Calculated properties

bare Ta(110), surface Ta atom (bonded to 14 Ta; 2.2 Å below the surface's top heavy atom; one of 16 alike) by r2SCAN+rVV10 => shortest Ta–Ta bond length 2.78 Å, largest bonded Ta–Ta distance 3.29 Å